purple plague (AuAl2), (001)-plane biaxial strain: +2.4%, cell clamped out of plane by SevenNet-l3i5 (machine-learned potential) → E_strained − E_unstrained 13.46 meV atom⁻¹, mean in-plane stress (negative in compression) 4.560 GPa
La2OSeF2 [R-3m] by SevenNet-l3i5 (machine-learned potential) → lowest zone-center optical phonon frequency (negative if imaginary) 47.93 cm^-1
SbScO3 [R3m] by vdW-DF-cx → V/N 14.5 A^3/atom
YBiO2I2 [P4mm, no. 99] by rVV10 (remark: without LO-TO splitting) → highest-frequency Γ mode without LO–TO splitting 450 cm^-1